Computed values

MgMnPt2 [I4/mmm] was studied in r²SCAN, where its principal component of the electric field gradient at the platinum site equals 18.8 ×10²¹ V/m² and its EFG asymmetry (Pt) equals 0.00.

monoclinic CuPtTe4 [P2/m, No. 10] was studied in r²SCAN+rVV10, where its principal component of the electric field gradient at the platinum site equals 6.00 ×10²¹ V/m² and its EFG asymmetry (Pt) equals 0.07.

Within r²SCAN, tetragonal Zr6RuIr [I4/mmm, No. 139] is found to have a principal component of the electric field gradient at the iridium site of -2.81 ×10²¹ V/m² and an EFG asymmetry (Ir) of 0.00.

Within r²SCAN, tetragonal Sc2VIr5B2 [P4/mbm, No. 127] is found to have a principal component of the electric field gradient at the boron site of -0.29 ×10²¹ V/m², a B quadrupolar coupling magnitude of 0.282 MHz and a B NQR frequency ν_NQR (highest line) of 0.152 MHz.

Within r²SCAN, orthorhombic Ag2HgSiO4 [Fmm2, No. 42] is found to have a principal component of the electric field gradient at the mercury site of -31.4 ×10²¹ V/m², an EFG asymmetry (Hg) of 0.69, a Hg quadrupolar coupling magnitude of 294 MHz and a Hg NQR frequency ν_NQR (highest line) of 158 MHz.

tetragonal Ti4TaPt5 [P4/mmm, No. 123] was studied in r²SCAN, where its principal component of the electric field gradient at the tantalum site equals 5.55 ×10²¹ V/m², its Ta quadrupolar coupling magnitude equals 426 MHz and its Ta NQR frequency ν_NQR (highest line) equals 91.2 MHz.

monoclinic Ba8PdAu2P [P2/m, No. 10] was studied in r²SCAN, where its principal component of the electric field gradient at the gold site equals -7.95 ×10²¹ V/m², its EFG asymmetry (Au) equals 0.86, its Au quadrupolar coupling magnitude equals 105 MHz and its Au NQR frequency ν_NQR (highest line) equals 58.7 MHz.

hexagonal SrPt3In3 [P63/m, No. 176] was studied in r²SCAN, where its principal component of the electric field gradient at the platinum site equals 29.0 ×10²¹ V/m² and its EFG asymmetry (Pt) equals 0.09.

Within r²SCAN, tetragonal Cr2Pd9Pt [P4/mmm, No. 123] is found to have a principal component of the electric field gradient at the platinum site of -4.18 ×10²¹ V/m² and an EFG asymmetry (Pt) of 0.00.

Within r²SCAN, tetragonal VPdPt2 [I4/mmm, No. 139] is found to have a principal component of the electric field gradient at the vanadium site of -0.52 ×10²¹ V/m², an EFG asymmetry (V) of 0.72, a V quadrupolar coupling magnitude of 0.648 MHz and a V NQR frequency ν_NQR (highest line) of 0.131 MHz.

Within r²SCAN, orthorhombic Hf2AgAu [Pmma, No. 51] is found to have a principal component of the electric field gradient at the gold site of -15.8 ×10²¹ V/m², an EFG asymmetry (Au) of 0.31, an Au quadrupolar coupling magnitude of 209 MHz and an Au NQR frequency ν_NQR (highest line) of 106 MHz.

monoclinic CsHgSiTe3 [C2/m, No. 12] was studied in r²SCAN+rVV10, where its principal component of the electric field gradient at the mercury site equals -45.7 ×10²¹ V/m² and its EFG asymmetry (Hg) equals 0.23.